Computed values

Within r²SCAN+rVV10, SnTa (P3̄m1) (remark: doubtful) is found to have a DOS near EF (about ±0.2 eV) of 0.486 states/eV per atom. Within revPBE, rock-salt titanium carbide is found to have a DOS near EF (about ±0.2 eV) of 0.148 states/eV per atom. A15 Nb3Sn (Pm-3n) was studied in PBEsol, where its DOS near EF (about ±0.2 eV) equals 1.421 states/eV per atom. Within PBEsol, PtAu (R-3m) is found to have a DOS near EF (about ±0.2 eV) of 0.591 states/eV per atom and a Fermi-surface average of vF of 6.273 10⁵ m/s. rock-salt vanadium carbide was studied in LDA, where its DOS near EF (about ±0.2 eV) equals 0.547 states/eV per atom and its Fermi-surface average of vF equals 4.773 10⁵ m/s. MnP-type iron arsenide (+1.5% (100) biaxial strain, out-of-plane dimension fixed) was studied in PBEsol (remark: doubtful), where its DOS near EF (about ±0.2 eV) equals 0.367 states/eV per atom. Within PBE, body-centered cubic platinum is found to have a DOS near EF (about ±0.2 eV) of 0.959 states/eV per atom. Within PBE+D3(BJ), GeO2 (Fm-3m) (remark: doubtful) is found to have a DOS near EF (about ±0.2 eV) of 0.033 states/eV per atom.